Simulation summary

Si: the Si(001) surface with 1 Cl, 1 P and 4 H added, structure f27fd7 was studied in PBEsol, where its E − E_initial equals -1.12 eV.
SiO2: α-quartz with 1 N and 1 O added, in charge state −2, structure f1e522 was studied in PBEsol, where its E − E_initial equals 1.18 eV.
Within PBEsol, polar orthorhombic HfO2 in the −2 charge state with 2 Hf removed and 1 La, 1 O and 1 Ta added (configuration 144295) is found to have an E − E_initial of -0.09 eV.
GaN: the GaN(10−10) surface with 2 N and 4 H added, structure f0ac80 was studied in PBEsol, where its E − E_initial equals -7.50 eV.
Within PBEsol, TiN: the TiN(001) surface with 1 Cl, 1 O and 1 Ti added, structure a3fd1b is found to have an E − E_initial of -1.41 eV.
Within PBEsol, GaAs: GaAs with 1 As, 1 Zn and 1 H added, and 2 Ga removed, in charge state −2, structure 0713ad is found to have an E − E_initial of -3.12 eV.
Al2O3: the α-Al2O3(0001) surface with 2 Cl and 2 H added, and 1 O removed, structure 64676c was studied in PBEsol, where its E − E_initial equals -0.26 eV.
BN: monolayer hexagonal BN with 3 Si added, structure 2e857d was studied in r2SCAN, where its E − E_initial equals -7.73 eV.